Simulation summary

Crystal, Space group, System, Functional, Remark, ΔHf [eV per atom], expt.
NaLiTaNbO6, R3, -, MACE-MPA-0+D3(BJ) (machine-learned potential), -, -2.76, -
Nb2CrMnP2, Pmn2_1, -, MACE-MPA-0 (machine-learned potential), -, -0.81, -
Ga4AlP4As, R3m, -, WC, doubtful: it includes the strain energy of another functional's geometry, -0.41, -
Sr4Te3Se, Pm-3m, -, rSCAN, doubtful: it includes the strain energy of another functional's geometry, -2.06, -
Sn2S3Se, Pm, -, PBE+D3(BJ), -, -0.49, -
TaSnS4, P2/m, "sheet, 1 layer", LDA, doubtful: it includes the strain energy of another functional's geometry, -0.75, -
WMo3C4, Imm2, -, r²SCAN, doubtful: it includes the strain energy of another functional's geometry, -0.22, -
beta-Ge3N4, -, -, PBE+D3, doubtful: it includes the strain energy of another functional's geometry, -0.04, "Ge3N4 (phase not stated): formation enthalpy -65.3 kJ/mol, or -0.0967 eV/atom (298 K)"
FeB, Pnma, -, PBE, doubtful: it includes the strain energy of another functional's geometry, -0.35, formation enthalpy -0.3686 eV/atom (298 K)
Na5InSe2S2, P2_1, -, r2SCAN+D3(BJ), doubtful: it includes the strain energy of another functional's geometry, -1.25, -
rock-salt AgCl, Fm-3m, -, PBEsol, -, -0.42, formation enthalpy -30.3 kcal/mol (291 K)
Bi4InGaSb2Te12, Pm, -, LDA, -, -0.18, -
Sn3SeTe2, P-3m1, -, PBE, doubtful: it includes the strain energy of another functional's geometry, -0.31, -
GeSiO4, C222_1, -, vdW-DF-cx, doubtful: it includes the strain energy of another functional's geometry, -2.06, -
InAl2BP4, P3m1, -, PET-MAD-S 1.6+D3(BJ) (machine-learned potential), -, -0.29, -
RbAlHf2O6, P4/mmm, -, SevenNet-l3i5+D3(BJ) (machine-learned potential), -, -2.96, -